According to r²SCAN, an O atom (bonded to 1 In, 1 Ga and 1 Zn; 3.22 Å from the defect) at an O vacancy holding one H (charge -1; as H on metal; the missing O was bonded to 1 In and 2 Ga; nearest metals Ga at 1.6 Å, Ga at 1.8 Å, In at 2.3 Å, Zn at 3.2 Å and Zn at 3.2 Å) in low-density a-InGaZnO<sub>4</sub> (ρ = 4.75 g/cm³) (remark: not checked against measurements; a learned potential made the glass; metals trap two of the electrons, and in HSE06 such forms are almost never as stable as charge +1; without the cell's charged background, about 0.2 eV higher per unit of positive charge; with the core hole its sign may differ) has an initial-state O 1s core-level binding energy shift relative to the O average in the defect-free film of 0.26 eV and an initial-state O 1s core-level shift (CLS) from the same atom's binding energy in the pristine structure of -0.17 eV.